crystal; symmetry; system; method; remark; formation energy [eV]
Cs2MoF6; P-3m1; neutral H interstitial, 27-atom cell, from the pure elements; DFT (PBEsol); -; 0.88
CaCuAs; P-6m2, No. 187; neutral Ca-site vacancy (V_Ca), 24-atom cell, from the pure elements; DFT (PBEsol); -; 3.41
Ca4Cu3Al; Pmm2, No. 25; neutral Al-site vacancy (V_Al), 32-atom cell, from the pure elements; r2SCAN+D3(BJ)-ATM; -; 0.81
CaAg3Ga2; P6/mmm, No. 191; neutral Ga-on-Ag antisite defect (Ga_Ag), 36-atom cell, from the pure elements; DFT (PBEsol); -; -0.05
MnRh2Ga4; P4/mmm, No. 123; neutral Ga-on-Rh antisite defect (Ga_Rh) (site 1 of 2), 28-atom cell, from the pure elements; DFT (r2SCAN); -; 2.07
Au4Ag; I4/mmm, No. 139; neutral Ag self-interstitial (Ag_i), 25-atom cell, Ag-rich; OFR2; doubtful: it includes the strain energy of another functional's geometry; 2.77
Hf6CN5; R-3, No. 148; neutral C-on-N antisite defect (C_N) (site 2 of 3), 48-atom cell, from the pure elements; DFT (PBEsol); -; 2.12
In5AlAs6; P-1, No. 2; neutral As-on-Al antisite defect (As_Al), 48-atom cell, from the pure elements; PET-OMAD-S (machine-learned potential); -; 0.68
KTcCl3; Cc; neutral Tc interstitial, 40-atom cell, from the pure elements; PET-OMat-S (machine-learned potential); -; 2.73
Cs2AgAs; Cmcm; neutral Cs interstitial, 32-atom cell, from the pure elements; DFT (r2SCAN); doubtful; 2.36
LaFe3B4O12; R32, No. 155; neutral Fe-site vacancy (V_Fe), 40-atom cell, from the pure elements; r2SCAN+rVV10; "not the ground state; doubtful: it includes the strain energy of another functional's geometry"; 8.29
Pt9Cu2In; P4/mmm, No. 123; neutral Pt-site vacancy (V_Pt) (site 1 of 4), 24-atom cell, from the pure elements; MACE-MPA-0 (machine-learned potential); -; 0.83
ordered TiCoNiGa0.5Al0.5; P-4m2, No. 115; neutral Co-on-Ga antisite defect (Co_Ga), 32-atom cell, from the pure elements; r2SCAN+rVV10; doubtful: it includes the strain energy of another functional's geometry; 1.63
ScZnGaAl; Pmmm, No. 47; neutral Al-on-Ga antisite defect (Al_Ga), 32-atom cell, from the pure elements; SG4; -; 0.22
Mn2CoIn; F-43m, No. 216; neutral Mn-site vacancy (V_Mn) (next to 4 Co and 4 Mn), 32-atom cell, from the pure elements; N12; doubtful: it includes the strain energy of another functional's geometry; 2.27
CsNaTlBi; R3m; neutral Tl interstitial, 32-atom cell, from the pure elements; optB86b-vdW; doubtful: it includes the strain energy of another functional's geometry; 0.67
FrNiBr3; P63/mmc, No. 194; neutral Ni-on-Br antisite defect (Ni_Br), 30-atom cell, from the pure elements; DFT (r2SCAN); -; 4.99
Y6GaSn2; P-62m, No. 189; neutral Sn-site vacancy (V_Sn), 27-atom cell, from the pure elements; DFT (PBEsol); -; 3.24
Ga2AlAs3; Cc, No. 9; neutral As-site vacancy (V_As) (site 2 of 3), 48-atom cell, from the pure elements; optPBE-vdW; doubtful: it includes the strain energy of another functional's geometry; 2.74
Co3NiAl4; P4/mmm, No. 123; neutral Ni-site vacancy (V_Ni), 32-atom cell, from the pure elements; PET-OMat-S (machine-learned potential); -; 1.24
ordered Mg1.5Zn0.5ScAu; P-4m2, No. 115; neutral Au-on-Sc antisite defect (Au_Sc), 32-atom cell, from the pure elements; MS-B86bl; doubtful: it includes the strain energy of another functional's geometry; 0.74
Ge; P42/mnm, No. 136; neutral lattice vacancy (V_Ge) (site 1 of 2), 48-atom cell, from the pure elements; hybrid DFT (HSE06); doubtful: it includes the strain energy of another functional's geometry; 3.73
WRuNi2; P4/mmm, No. 123; neutral W-site vacancy (V_W), 32-atom cell, from the pure elements; hybrid DFT (HSE06); doubtful: it includes the strain energy of another functional's geometry; 1.52
Ta2MoGe2Si4; C2; neutral Si vacancy (next to 2 Ge, 3 Mo, 3 Si and 2 Ta), 27-atom cell, from the pure elements; rev-vdW-DF2; doubtful: it includes the strain energy of another functional's geometry; 1.39
Cd2ZnS2Te; P3m1, No. 156; neutral Cd-site vacancy (V_Cd) (site 1 of 4), 36-atom cell, from the pure elements; DFT (PBEsol); -; 3.33
WAl3; Pmm2; neutral W-on-Al antisite (site 1 of 3), 32-atom cell, Al-rich; hybrid DFT (HSE06); doubtful: it includes the strain energy of another functional's geometry; 1.73
BaB6; Pm-3m, No. 221; neutral Ba-site vacancy (V_Ba), 56-atom cell, Ba-rich; DFT (r2SCAN); -; 6.02
LiCrBr4; -; neutral Cr-on-Li antisite defect (Cr_Li) in a sheet, 36-atom cell, from the pure elements; MACE-MPA-0 (machine-learned potential); -; 1.91
MnAlSi; Pnma; neutral Al vacancy, 24-atom cell, from the pure elements; DFT (PBEsol); doubtful: the cell isn't fully relaxed; 2.52
Mg3CdZn2S6; R3m, No. 160; neutral Zn-site vacancy (V_Zn) (site 2 of 2), 48-atom cell, from the pure elements; DFT (LDA); doubtful: it includes the strain energy of another functional's geometry; 4.36
Nb3CrAl2C2; P3m1, No. 156; neutral Al-site vacancy (V_Al) (12-fold site), 32-atom cell, from the pure elements; hybrid DFT (HSE06); doubtful: it includes the strain energy of another functional's geometry; 3.64
YSc3Zn8; P3m1, No. 156; neutral Zn-site vacancy (V_Zn) (site 4 of 4), 36-atom cell, from the pure elements; DFT (r2SCAN); -; 1.56